Calculated properties

Compound & Space group & Case & Theory & Remark & Result \\
\hline
rupture of the Ga–N bond of Ga(OH)2(H2O)-NHGa(OH)2(H2O) (a molecular model of GaN) on attack by acetic acid in water & - & 3 further explicit waters, etchant at 1 mol/L, a path on which the metal first binds the new group & ωB97M-V/C-PCM//B3LYP-D4 & this method missed its lab check; includes the metal's uptake of water; the metal may hold too few waters; forms with a further bridge, which can be much lower, were left out & Gibbs free energy of the reactant complex relative to the separated reactants at 25 °C -1.3 kJ mol⁻¹; relative free energy of the pre-cleavage intermediate carrying a new non-aqua ligand on the metal (25 °C, sum of isolated reactants set to zero) -28.0 kJ mol⁻¹ \\
Si2CN4 & Aea2 & Zr on C's site & DD-RSH-CAM & less sure for a partly filled d or f shell; the carriers may be the host's own; a charge may not be stable & transition level ε(+2/+1) measured from the VBM 1.37 eV; transition level ε(+2/+1) measured down from the CBM 6.09 eV \\
reaction Ti(CH3)Cl3(g) + 2 SiH3Cl(g) → TiSi2(s) + CH4(g) + 5 HCl(g) & - & - & ωB97M(2) with measured sublimation enthalpies and rev-vdW-DF2's formation energy of the solid & the same calculation in ωB97M-V missed its lab check & ΔH_298K for the reaction 1.81 eV \\
cation-codoped polar orthorhombic Hf0.5Zr0.5O2 containing Sc (3.12% of cation sites) and P (3.12% of cation sites) & - & stress-free, one quasi-random Hf15Zr15ScPO64 cell, uniform polarization reversal with the polar and spacer layers swapping roles & HSE06 on r2SCAN+rVV10 geometries & - & calculated band-gap energy (at the transition state) 5.86 eV \\